{"formula": "Nb₂RbO₅", "sg": "Cmmm, orthorhombic", "case": "-2.25% biaxial strain in the (001) plane", "xc": "PBEsol", "electronic DOS in a window of about ±0.2 eV centered on the Fermi energy [states/eV per atom]": 0.183, "strain energy [meV per atom]": 20.03, "mean in-plane stress (negative in compression) [GPa]": -11.59}
{"formula": "MnFe3Ni3Co", "sg": "Pmm2", "case": "at 9 GPa", "xc": "MACE-MPA-0 (machine-learned potential)", "average volume per atom [Å³/atom]": 11.0}
{"formula": "PbSi3Ge4", "sg": "Amm2", "xc": "SevenNet-0 (machine-learned potential)", "polycrystalline shear modulus in the Voigt-Reuss-Hill approximation [GPa]": 9.21, "modulus of elasticity (Hill average) [GPa]": 26.05, "Poisson's ratio (Voigt–Reuss–Hill average)": 0.414, "longitudinal sound velocity vl (polycrystalline) [km s⁻¹]": 3.573, "polycrystalline transverse sound velocity [km s⁻¹]": 1.370, "Debye temperature derived from elastic moduli [K]": 159.0}
{"formula": "TiCaO₂Cl₂", "sg": "Pmm2, orthorhombic", "xc": "GW (G0W0@PBE)", "computed minimum vertical band gap [eV]": 4.322}
{"formula": "Ba3SrZr2Nb2O12", "sg": "I4mm", "case": "-0.5% uniaxial strain along [001]", "xc": "PET-OMAD-S (machine-learned potential)", "average volume per atom [Å³/atom]": 13.9}
{"formula": "NbTaLiNaO₆", "sg": "C2, monoclinic", "case": "+2% biaxial strain in the (100) plane", "xc": "PBE", "computed band gap Eg [eV]": 3.80}
{"formula": "SnGe₃Si₂N₈", "sg": "Pm, monoclinic", "case": "+0.5% biaxial strain in the (001) plane", "xc": "PBE", "lattice parameter along the a axis [Å]": 8.007, "cell length b [Å]": 3.126, "c lattice constant [Å]": 8.070, "theoretical density [g/cc]": 4.708, "nearest-neighbor distance averaged over all atoms [Å]": 1.819, "shortest N–X distance (X in the first shell) [Å]": 1.761}
{"formula": "W₂Ta₂C₃N", "sg": "Fmm2, orthorhombic", "xc": "MACE-MPA-0 (machine-learned potential)", "E_f [eV/atom]": -0.30}
{"formula": "Ge₂ScGaTe₅", "sg": "P3m1, trigonal", "xc": "revPBE", "remark": "doubtful: it includes the strain energy of another functional's geometry", "E_f [eV/atom]": -0.39}
{"formula": "Pt₆FeMn", "sg": "Fm-3m, cubic", "xc": "PET-OMat-S (machine-learned potential)", "frequency of the lowest Γ-point optical mode (negative values denote imaginary frequencies) [cm⁻¹]": 59.89}
{"formula": "ZnHgSe₂", "sg": "P3m1, trigonal", "xc": "PBEsol", "average volume per atom [Å³/atom]": 25.6}
{"formula": "GaAlZn₃O₆", "sg": "R3m, rhombohedral", "xc": "PBE", "E_f [eV/atom]": -1.86}
{"formula": "MoNbN₂", "sg": "Pmm2, orthorhombic", "xc": "PBEsol", "average volume per atom [Å³/atom]": 10.2}
{"formula": "Al₂NiCo", "sg": "P4/mmm, tetragonal", "xc": "PBE", "lattice parameter along the a axis [Å]": 2.890, "c lattice constant [Å]": 5.692, "theoretical density [g/cc]": 5.993, "nearest-neighbor distance averaged over all atoms [Å]": 2.483}
{"formula": "HfSeTe", "case": "sheet, +2.4% biaxial strain in its plane", "xc": "r²SCAN", "remark": "doubtful", "EA [eV]": 4.70}
{"formula": "SnTi₂Sr₃O₉", "sg": "P4/mmm, tetragonal", "case": "+1.2% uniaxial strain along [100]", "xc": "rigid-ion Morse (force field)", "average volume per atom [Å³/atom]": 12.6}
{"formula": "ZnSnO₂", "sg": "P3m1, trigonal", "xc": "PBEsol", "average volume per atom [Å³/atom]": 14.8}
{"formula": "CrNbO₄ (chromium orthoniobate)", "sg": "I-4m2, tetragonal", "case": "+1% biaxial strain in the (110) plane", "xc": "r²SCAN", "strain perpendicular to the (110) plane [%]": -1.029}
{"formula": "VCa₃NaO₆", "sg": "R-3c, rhombohedral", "xc": "PBE+U", "maximum site-projected spin moment [μ_B]": 0.000}
{"formula": "Ni₃CoSi₈", "sg": "Pmmm, orthorhombic", "xc": "PET-OMat-S (machine-learned potential)", "average volume per atom [Å³/atom]": 13.1}
{"formula": "CsTiCl3", "sg": "P63/mmc", "case": "-1.5% biaxial strain in the (0001) plane", "xc": "PBE", "remark": "doubtful: the k-mesh, or the interpolation on it, may be too coarse", "maximum site-projected spin moment [μ_B]": 0.896}
{"formula": "Ga2AlAs3", "sg": "Imm2", "case": "+2% biaxial strain in the (001) plane, other dimensions held", "xc": "GLLB-SC", "computed band gap Eg [eV]": 1.27}
{"formula": "Al₂Ti₄CN", "sg": "P-3m1, trigonal", "case": "at 2.5 GPa", "xc": "AM05", "DOS at EF [states/eV per atom]": 0.489}
{"formula": "Cd₅S₃Se₂", "sg": "R3m, rhombohedral", "case": "-1% biaxial strain in the (0001) plane", "xc": "r²SCAN", "frequency of the lowest Γ-point optical mode (negative values denote imaginary frequencies) [cm⁻¹]": 24.34}